| Compound | Space group | Case | Functional | Result |
|---|---|---|---|---|
| V₃Nb₃Pt₂ | R32 | at the lattice parameters of Ta₃Nb₃Pt₂ | HSE06 hybrid DFT | density of states within about 0.2 eV of the Fermi energy 0.384 states/eV per atom; spin polarization P close to the Fermi level -45.19 %; largest on-site spin moment 1.735 μ_B |
| LaCu₄Pd | F4̄3m | at the lattice parameters of LaPt₄Pd | HSE06 hybrid DFT | density of states within about 0.2 eV of the Fermi energy 0.643 states/eV per atom |
| TiWNi₂Zn₂ | P3̄m1 | - | HSEsol+SOC | density of states within about 0.2 eV of the Fermi energy 0.240 states/eV per atom |
| Y₂Rh | R3̄m | at the lattice parameters of La₂Rh | AM05+SOC | density of states within about 0.2 eV of the Fermi energy 0.870 states/eV per atom; ⟨v_F⟩ 3.364 10⁵ m/s |